Simulation summary

orthorhombic magnesium iridium phosphide (MgIrP) [Pnma] by r2SCAN => a 6.387 Å, unit-cell edge length b 3.887 Å, lattice constant c 7.158 Å, calculated density 9.252 g/cm³, mean nearest-neighbour distance 2.464 Å, shortest interatomic distance 2.348 Å
trigonal hafnium zirconium platinum sulfide (HfZrPtS6) [P3m1], point defect v(S)^× (site 6 of 6), 36-atom host supercell by r²SCAN+rVV10 (remark: doubtful: the moment doesn't fit the electron count, so bands are partly filled on this k-mesh) => net spin magnetization integrated over the cell 1.865 μB, maximum site-projected spin moment 0.235 μB